Calculated properties

Within HSE06 on r²SCAN geometries, an O atom (bonded to 2 Ga and 1 Zn; 3.06 Å from the defect) at an O vacancy holding one H (charge -1; as H on metal; the missing O was bonded to 3 Ga; nearest metals Ga at 1.5 Å, Ga at 1.7 Å, Ga at 1.9 Å, Ga at 3.3 Å and Ga at 3.5 Å) in amorphous Ga-Zn-O with Ga:Zn = 5:1 (remark: such values missed their lab check; a learned potential made the glass; metals trap two of the electrons, and in HSE06 such forms are almost never as stable as charge +1) is found to have a ¹⁷O quadrupolar coupling constant C_Q of 5.39 MHz. Within r²SCAN, an O atom (bonded to 2 Ga and 1 Zn at 1.83 to 1.96 Å) in reduced-density amorphous InGaZnO$_4$ (ρ = 5.24 g cm⁻³) (defect-free, quenched sample 7) (remark: such values missed their lab check; a learned potential made the glass) is found to have a ¹⁷O quadrupolar coupling constant C_Q of 5.02 MHz and an electric-field-gradient (EFG) asymmetry η of 0.70. An O atom (bonded to 1 In, 1 Ga and 1 Zn; 3.25 Å from the defect) at interstitial H (charge +1; as a hydroxyl; nearest metals Ga at 2.3 Å, Zn at 2.4 Å, Zn at 2.7 Å, Zn at 2.7 Å and Ga at 3.2 Å) in amorphous mixed oxide of indium, gallium and zinc in the atomic proportions 1:3:2 was studied in LAK on r²SCAN geometries (remark: such values missed their lab check; a learned potential made the glass), where its ¹⁷O quadrupolar coupling constant C_Q equals 4.96 MHz. An O atom (bonded to 2 In, 1 Ga and 1 Zn; to 1 Ga and 2 Zn without the defect; 3.49 Å from the defect) at an O vacancy (charge 0; the missing O was bonded to 1 In, 1 Ga and 2 Zn; nearest metals Ga at 1.7 Å, In at 1.9 Å, Zn at 2.0 Å, Zn at 2.6 Å and Ga at 2.8 Å) in amorphous In-Ga-Zn oxide (In:Ga:Zn = 2:1:3) was studied in LAK on r²SCAN geometries (remark: such values missed their lab check; a learned potential made the glass; it may ionize in a larger cell), where its ¹⁷O quadrupolar coupling constant C_Q equals -2.35 MHz. An O atom (bonded to 1 Ga and 3 Zn; 3.36 Å from the defect) at an O vacancy holding one H (charge -1; as H on metal; the missing O was bonded to 2 Ga and 2 Zn; nearest metals Ga at 1.3 Å, Zn at 1.8 Å, Zn at 2.0 Å, Zn at 3.1 Å and Ga at 3.6 Å) in amorphous mixed oxide of indium, gallium and zinc in the atomic proportions 1:3:6 was studied in LAK on r²SCAN geometries (remark: such values missed their lab check; a learned potential made the glass; metals trap two of the electrons, and in HSE06 such forms are almost never as stable as charge +1; includes a lasting rearrangement of the glass), where its ¹⁷O quadrupolar coupling constant C_Q equals 2.49 MHz. An O atom (bonded to 1 In, 2 Ga and 1 Zn at 1.90 to 2.17 Å) in amorphous In-Ga-Zn oxide (In:Ga:Zn = 4:1:1) (defect-free, quenched sample 4) was studied in HSE06 on r²SCAN geometries (remark: such values missed their lab check; a learned potential made the glass), where its ¹⁷O quadrupolar coupling constant C_Q equals 3.29 MHz. An O atom (bonded to 2 In and 1 Ga at 1.94 to 2.11 Å) in amorphous mixed oxide of indium, gallium and zinc in the atomic proportions 2:2:1 (defect-free, quenched sample 8) was studied in r²SCAN (remark: such values missed their lab check; a learned potential made the glass), where its ¹⁷O quadrupolar coupling constant C_Q equals 3.08 MHz and its electric-field-gradient (EFG) asymmetry η equals 0.61. Within LAK on r²SCAN geometries, an O atom (bonded to 2 In and 1 Zn; 3.64 Å from the defect) at an O vacancy holding one H (charge +1; as H on metal; the missing O was bonded to 2 In and 1 Zn; nearest metals In at 1.9 Å, In at 2.2 Å, Zn at 3.0 Å, Ga at 3.2 Å and In at 3.7 Å) in amorphous mixed oxide of indium, gallium and zinc in the atomic proportions 3:1:1 (remark: such values missed their lab check; a learned potential made the glass; includes a lasting rearrangement of the glass) is found to have a ¹⁷O quadrupolar coupling constant C_Q of 4.01 MHz. Within r²SCAN, an O atom (bonded to 1 In, 1 Ga and 2 Zn at 1.90 to 2.27 Å) in amorphous mixed oxide of indium, gallium and zinc in the atomic proportions 4:2:3 (defect-free, quenched sample 3) (remark: such values missed their lab check; a learned potential made the glass) is found to have a ¹⁷O quadrupolar coupling constant C_Q of 1.75 MHz and an electric-field-gradient (EFG) asymmetry η of 0.47. An O atom (bonded to 1 In, 2 Ga and 1 Zn; 3.17 Å from the defect) at interstitial H (charge +1; as a hydroxyl; nearest metals Ga at 2.3 Å, Zn at 2.5 Å, In at 2.7 Å, Ga at 2.7 Å and Zn at 2.8 Å) in amorphous mixed oxide of indium, gallium and zinc in the atomic proportions 2:1:1 was studied in LAK on r²SCAN geometries (remark: such values missed their lab check; a learned potential made the glass), where its ¹⁷O quadrupolar coupling constant C_Q equals 2.68 MHz. An O atom (bonded to 3 Ga; 2.64 Å from the defect) at interstitial H (charge -1; as H on metal; nearest metals Ga at 1.6 Å, Ga at 2.3 Å, Ga at 2.6 Å, Ga at 2.7 Å and Ga at 3.1 Å) in Ga$_2$O$_3$ in the amorphous phase was studied in HSE06 on r²SCAN geometries (remark: such values missed their lab check; a learned potential made the glass; usually not the lowest form at this charge; includes a lasting rearrangement of the glass), where its ¹⁷O quadrupolar coupling constant C_Q equals 5.42 MHz. An O atom (bonded to 3 In; 2.71 Å from the defect) at an O vacancy holding one H (charge -1; as H on metal; the missing O was bonded to 4 In; nearest metals In at 2.1 Å, In at 2.3 Å, In at 2.3 Å, In at 2.6 Å and Ga at 3.1 Å) in amorphous In-Ga-O with In:Ga = 1:1 was studied in LAK on r²SCAN geometries (remark: such values missed their lab check; a learned potential made the glass; it may ionize in a larger cell; metals trap two of the electrons, and in HSE06 such forms are almost never as stable as charge +1), where its ¹⁷O quadrupolar coupling constant C_Q equals 4.52 MHz. An O atom (bonded to 3 In and 1 Zn; 3.92 Å from the defect) at an O vacancy holding one H (charge -1; as H on metal; the missing O was bonded to 4 In; nearest metals In at 1.9 Å, In at 2.1 Å, In at 2.3 Å, In at 2.6 Å and Zn at 3.1 Å) in amorphous In-Zn oxide (In:Zn = 1:1) was studied in HSE06 on r²SCAN geometries (remark: such values missed their lab check; a learned potential made the glass; it may ionize in a larger cell; metals trap two of the electrons, and in HSE06 such forms are almost never as stable as charge +1), where its ¹⁷O quadrupolar coupling constant C_Q equals -2.23 MHz. An O atom (bonded to 1 Ga and 3 Zn; 3.18 Å from the defect) at an O vacancy holding one H (charge +1; as H on metal; the missing O was bonded to 1 In, 1 Ga and 2 Zn; nearest metals Ga at 1.9 Å, Zn at 2.0 Å, In at 2.5 Å, Zn at 2.6 Å and Zn at 3.3 Å) in amorphous mixed oxide of indium, gallium and zinc in the atomic proportions 1:1:4 was studied in r²SCAN (remark: such values missed their lab check; a learned potential made the glass), where its ¹⁷O quadrupolar coupling constant C_Q equals -2.54 MHz and its electric-field-gradient (EFG) asymmetry η equals 0.62. An O atom (bonded to 1 Ga and 2 Zn; 3.52 Å from the defect) at an O vacancy holding one H (charge -1; as H on metal; the missing O was bonded to 2 Ga and 2 Zn; nearest metals Ga at 1.1 Å, Ga at 1.7 Å, Zn at 2.5 Å, Ga at 3.2 Å and Zn at 3.4 Å) in amorphous Ga-Zn oxide (Ga:Zn = 2:1) was studied in r²SCAN (remark: such values missed their lab check; a learned potential made the glass; metals trap two of the electrons, and in HSE06 such forms are almost never as stable as charge +1; includes a lasting rearrangement of the glass; the sign means little, as η is near 1), where its ¹⁷O quadrupolar coupling constant C_Q equals -2.90 MHz and its electric-field-gradient (EFG) asymmetry η equals 0.99. An O atom (of a hydroxyl; neighbours Ga at 1.86 Å (which has 4 O), Ga at 1.96 Å (5 O); H at 0.989 Å; 0.99 Å from the defect) at interstitial H (charge -1; as a hydroxyl; nearest metals Ga at 2.4 Å, Ga at 2.4 Å, Ga at 2.4 Å, Ga at 2.5 Å and Ga at 2.8 Å) in amorphous mixed oxide of indium, gallium and zinc in the atomic proportions 1:4:1 was studied in LAK on r²SCAN geometries (remark: such values missed their lab check; a learned potential made the glass; it may ionize in a larger cell; metals trap two of the electrons, and in HSE06 such forms are almost never as stable as charge +1), where its ¹⁷O quadrupolar coupling constant C_Q equals 5.37 MHz and its electric-field-gradient (EFG) asymmetry η equals 0.85. An O atom (bonded to 2 Ga and 1 Zn; 2.94 Å from the defect) at an O vacancy (charge +2; the missing O was bonded to 1 Ga and 2 Zn; nearest metals Zn at 2.0 Å, Ga at 2.0 Å, Zn at 2.5 Å, Zn at 3.2 Å and Ga at 3.2 Å) in amorphous Ga-Zn-O with Ga:Zn = 1:5 was studied in LAK on r²SCAN geometries (remark: such values missed their lab check; a learned potential made the glass), where its ¹⁷O quadrupolar coupling constant C_Q equals 4.83 MHz. Within LAK on r²SCAN geometries, an O atom (bonded to 1 In, 1 Ga and 2 Zn; 3.10 Å from the defect) at an O vacancy holding one H (charge -1; as H on metal; the missing O was bonded to 1 Ga and 2 Zn; nearest metals Zn at 1.6 Å, Zn at 1.9 Å, Ga at 2.0 Å, Zn at 2.9 Å and Ga at 3.3 Å) in amorphous mixed oxide of indium, gallium and zinc in the atomic proportions 1:1:2 (remark: such values missed their lab check; a learned potential made the glass; it may ionize in a larger cell; metals trap two of the electrons, and in HSE06 such forms are almost never as stable as charge +1) is found to have a ¹⁷O quadrupolar coupling constant C_Q of 3.01 MHz. An O atom (bonded to 3 In and 1 Zn; 3.21 Å from the defect) at an O vacancy holding one H (charge +1; as H on metal; the missing O was bonded to 4 In and 1 Zn; nearest metals Zn at 1.9 Å, In at 2.4 Å, In at 2.6 Å, In at 2.8 Å and In at 2.8 Å) in amorphous In-Zn-O with In:Zn = 5:1 was studied in HSE06 on r²SCAN geometries (remark: such values missed their lab check; a learned potential made the glass), where its ¹⁷O quadrupolar coupling constant C_Q equals -2.85 MHz. Within LAK on r²SCAN geometries, an O atom (bonded to 3 Ga; 2.92 Å from the defect) at an O vacancy (charge 0; the missing O was bonded to 2 In, 1 Ga and 1 Zn; nearest metals Ga at 1.5 Å, In at 1.9 Å, Zn at 2.0 Å, In at 2.6 Å and Ga at 3.0 Å) in amorphous In-Ga-Zn oxide (In:Ga:Zn = 3:1:2) (remark: such values missed their lab check; a learned potential made the glass) is found to have a ¹⁷O quadrupolar coupling constant C_Q of 5.57 MHz. An O atom (bonded to 1 In and 2 Ga at 1.85 to 2.16 Å) in amorphous In-Ga-O with In:Ga = 1:2 (defect-free, quenched sample 1) was studied in r²SCAN (remark: such values missed their lab check; a learned potential made the glass), where its ¹⁷O quadrupolar coupling constant C_Q equals 5.97 MHz and its electric-field-gradient (EFG) asymmetry η equals 0.23. An O atom (bonded to 4 Zn; to 2 In and 3 Zn without the defect; 3.81 Å from the defect) at an O vacancy (charge +2; the missing O was bonded to 4 In; nearest metals In at 2.1 Å, In at 2.2 Å, In at 2.4 Å, In at 2.8 Å and Zn at 3.0 Å) in amorphous In-Zn-O with In:Zn = 1:2 was studied in LAK on r²SCAN geometries (remark: such values missed their lab check; a learned potential made the glass; includes a lasting rearrangement of the glass; the sign means little, as η is near 1), where its ¹⁷O quadrupolar coupling constant C_Q equals -2.43 MHz. An O atom (bonded to 1 In, 1 Ga and 1 Zn at 1.86 to 2.11 Å) in amorphous mixed oxide of indium, gallium and zinc in the atomic proportions 2:1:2 (defect-free, quenched sample 4) was studied in LAK on r²SCAN geometries (remark: such values missed their lab check; a learned potential made the glass), where its ¹⁷O quadrupolar coupling constant C_Q equals 4.49 MHz. An O atom (bonded to 4 In at 2.17 to 2.33 Å) in amorphous mixed oxide of indium, gallium and zinc in the atomic proportions 10:1:1 (defect-free, quenched sample 1) was studied in r²SCAN (remark: such values missed their lab check; a learned potential made the glass), where its ¹⁷O quadrupolar coupling constant C_Q equals -2.80 MHz and its electric-field-gradient (EFG) asymmetry η equals 0.81.